Simulation summary

crystal; space group; system; method; remark; substitutional energy [eV]
rhombohedral ordered Ga₀.₅Al₀.₅P; #160; substitutional As on the P site (AsP) (next to 3 Al and 1 P), 1 in every 14 substituted; PBE+D3; doubtful: it includes the strain energy of another functional's geometry; 0.38